Computed values

crystal, case, theory, remark, ground-state q_Bader(Pt) [e], "Bader charge on core-ionised Pt, counting the hole's positive charge [e]"
bare Pt(111), "surface Pt atom (bonded to 9 Pt, and to N of the adsorbate; 0.1 Å above the adsorbate-free surface's top heavy atom; one of 3 alike) beside the adsorbed product of the step NH2* → NH* + H* (earlier: NH2 is adsorbed alone), coverage 0.94 per nm²", r²SCAN on r²SCAN+rVV10 geometries, the program warned about the relaxation's electronic state; the product may have lower forms, 0.17, 0.18